DFT results

According to DFT-HSE06, orthorhombic CuSm2CsS4 [Cmcm, orthorhombic] (remark: 4f levels left out) has a calculated band gap E_g of 1.8 eV.
At the DFT-HSE06 level, monoclinic CrMn2S6 [C2/m, monoclinic] shows a calculated band gap E_g of 0.0 eV.